[r2SCAN] Pb2ZrTiO6 (Amm2), (010) surface, 4.0 Å film: ionization energy = 5.2 eV
[PBEsol] Hg4Se3Te (P3m1), Bi substituting for Hg (site 1 of 4), 1 in 16: substitution energy = 0.7 eV
[PBE+D3(BJ)] BiF2N2Sb (C2/c, #15), free-standing 2D crystal, 1 layer: calculated smallest direct gap = 2.046 eV
[WC] ordered Si0.5Sn0.5 (Ama2, #40), (100)-oriented surface, 6.3 Å film, hydrogen-capped: calculated smallest direct gap = 1.363 eV
[r2SCAN] ordered Cd0.5Hg0.5S (Pmn21, #31), (110)-oriented surface, 14.6 Å film: electron affinity = 4.7 eV
[PBEsol+D3] Cd3SSeTe (P1, #1), Sb atom occupying a Te lattice site (site 1 of 2), 1 in 4 (remark: doubtful: it includes the strain energy of another functional's geometry): substitution energy = 1.3 eV
[PBEsol] ordered Mg0.5Zn0.5Te (R3m, #160), (11-20)-oriented surface, 6.6 Å film: electron affinity = 3.6 eV
[PBEsol] CoFe, film, in (110) orientation,, about 10 Å thick, with Pt for the outermost Fe: density of states within about 0.2 eV of the Fermi level = 0.906 states/eV per atom, spin polarisation near the Fermi level = -60.08 %, largest spin moment on one atom = 2.755 μB
[PBEsol] BGSe (Pc, #7): calculated widest gap near the Fermi level = 1.561 eV, calculated gap between filled and empty levels = 1.561 eV; vs lab value: band gap = 2.64 eV
[PBE] ordered Sn0.5Ge0.5 (R-3m, #166), (11-20)-oriented surface, 6.6 Å film, hydrogen-capped: distance between the film's outermost nuclei other than H = 4.598 Å, shortest distance between two atoms other than H = 2.504 Å
[HSE06@PBE] NaSb (P21/c, #14), (001)-oriented surface, 5.6 Å film: calculated smallest direct gap = 1.666 eV; vs lab value: bulk NaSb (P21/c): band gap = 0.82 eV
[PBEsol] FeLiP (P4/nmm, #129), As atom occupying a P lattice site, 1 in 8: substitution energy = 0.8 eV
[SCAN] CuPt-type In0.5Ga0.5As, (11-20)-oriented surface, 8.3 Å film: ionization energy = 5.1 eV
[rVV10] Mo3S4Te4W (P3m1, #156), neutral Te vacancy defect (site 3 of 4), 36-atom cell, from the pure elements: defect formation energy = 1.5 eV
[LDA] WMoS2Se2 (Pm): hole mass (harmonic mean over directions) = 0.755 m_e
[PBEsol] CdPtY, film, in (110) orientation,, about 8 Å thick, with Zn for the outermost Cd: work function = 3.6 eV
[PBEsol] ordered Ge0.3Si0.7 (Cm, #8), As atom occupying a Si lattice site (site 5 of 7), 1 in 21: substitution energy = 0.5 eV
[PBEsol] IrMn3 (P63/mmc, #194), (10-10)-oriented surface, 13.3 Å film (remark: doubtful): mean distance to the nearest neighbour = 2.392 Å, distance between the film's outermost nuclei = 11.67 Å, shortest distance between two atoms = 2.315 Å
[PBEsol] N3Ti2Zr (I4/mmm, #139): lattice constant a = 3.080 Å, lattice constant c = 13.01 Å
[PBE] CuGeTi (Cmcm, #63), (100)-oriented surface, 3.8 Å film: work function = 4.2 eV
[MACE-MPA-0 (machine-learned potential)] ordered Ge1.5Si1.5N4 (Pm, #6), C atom occupying a N lattice site (site 3 of 8), 1 in 16: substitution energy = 2.5 eV
[PBEsol] w-boron nitride (P63mc, #186), Ge atom occupying a B lattice site, 1 in 18: calculated widest gap near the Fermi level = 4.601 eV, calculated gap between filled and empty levels = 0.000 eV; vs lab value: undoped BN (phase not stated): band gap = 6.4 eV (300 K, indirect)
[PBE] Pt2S3Tl (P-3m1, #164), Cd atom occupying a Tl lattice site, 1 in 6: calculated widest gap near the Fermi level = 0.368 eV, calculated gap between filled and empty levels = 0.000 eV
[PBEsol] C6Ge5Sn (Cm, #8): energy of formation = 0.5 eV/atom